{"compound": "intermetallic V2MoCr", "space_group": "F-43m", "system": "-1.5% biaxial strain in the (001) plane", "method": "DFT-HSE06", "volume [Å^3/atom]": 12.8}